With r²SCAN on r²SCAN+rVV10 geometries, we obtain for a surface Ga atom (bonded to 3 N, and to F of the adsorbate; 0.1 Å below the adsorbate-free surface's top heavy atom) beside intact adsorbed XeF2 on clean GaN(10$\bar{1}$0) slab (adsorption density 1.01 nm⁻²) (remark: at best metastable, as a reacted form is lower) an initial-state Bader charge of Ga (no core hole) of 1.67 e and a final-state Bader charge of Ga, including the core-hole charge of 2.00 e.
With DFT (r2SCAN), we obtain for a substitutional Te impurity at the P site adjacent to a substitutional Si impurity at the Ga site in zinc-blende gallium phosphide (charge 0, atom: Ga with 3 P at 2.33 to 2.35 Å and 1 Te at 2.61 Å, 2.6 Å from the defect) a ground-state partial charge on gallium from Bader analysis of 0.75 e and a change in Ga Bader charge relative to the perfect crystal of -0.05 e.
With DFT (r2SCAN), we obtain for an added Ga atom in a-Ru$_{50}$Ti$_{50}$ (starting positions at the largest voids, after relaxation, mean over sites) (remark: a learned potential made the glass) a q$_{Bader}$(Ga) at the energy minimum of -0.27 e, a V$_{Bader}$(Ga) at the energy minimum of 14.8 Å³, a magnetic moment of Ga at rest (not at a saddle point) of 0 μ_B and a first-neighbour distance of the Ga atom at its local energy minimum of 2.51 Å.
Calculations on an O vacancy adjacent to a substitutional Be impurity at the Ga site in β-gallium oxide (charge state -1, O site with 3 Ga neighbours at 1.84–1.94 Å and Ga site with 6 O neighbours at 1.94–2.07 Å) with DFT (r2SCAN) (remark: the vacancy's electrons may be shared out unevenly) yield a Q_Ga (Bader, single atom at r = 3.5 Å from the defect centre) of 1.91 e, a Q_Ga (Bader, single atom at r = 3.6 Å from the defect centre) of 1.91 e, a mean QTAIM charge q(O) of 2 atoms 3.7 Å from the centre of the defect of -1.30 e, a Q_O (Bader, single atom at r = 3.9 Å from the defect centre) of -1.31 e, a Q_Ga (Bader, single atom at r = 4.0 Å from the defect centre) of 1.89 e and a mean QTAIM charge q(O) of 2 atoms 4.1 Å from the centre of the defect of -1.31 e.
Calculations on a Ga interstitial in hexagonal molybdenum monocarbide (MoC) in No. 187 with DFT (r2SCAN) yield a Bader charge on Ga of 0.44 e, a μ(Ga) of 0 μ_B, a relaxation volume ΔV$_{rel}$ of 16.2 Å³, a nearest Ga–C separation of 1.87 Å and a nearest Ga–Mo separation of 2.34 Å.
Calculations on Se on As's site next to interstitial H in zinc-blende GaAs in F-43m (charge 0, atom: Ga with 1 H at 1.62 Å and 3 As at 2.42 Å, 1.6 Å from the defect) with DFT (r2SCAN) yield a ground-state partial charge on gallium from Bader analysis of 0.74 e and a change in Ga Bader charge relative to the perfect crystal of 0.07 e.
Calculations on a substitutional Ga impurity at the Al site adjacent to a substitutional Cl impurity at the O site in alpha-alumina in No. 167 (charge +1, atom: Ga with 5 O at 1.82 to 2.16 Å and 1 Cl at 2.30 Å, part of the defect) with DFT (r2SCAN) yield a ground-state partial charge on gallium from Bader analysis of 1.95 e.